r2SCAN run on amorphous In-Ga oxide (In:Ga = 1:2), O atom (bonded to 2 In and 1 Ga; 2.86 Å from the defect) at interstitial H (charge -1; as H on metal; nearest metals In at 1.8 Å, Ga at 1.9 Å, Ga at 3.2 Å, In at 3.3 Å and Ga at 3.7 Å) (remark: not checked against measurements; a learned potential made the glass; usually not the lowest form at this charge; without the cell's charged background, about 0.2 eV higher per unit of positive charge; with the core hole its sign may differ) finished: O 1s binding energy shift in the initial-state approximation, relative to the O mean in the pristine film = -0.49 eV, O 1s BE shift (initial state only, same atom, defective minus pristine) = -0.11 eV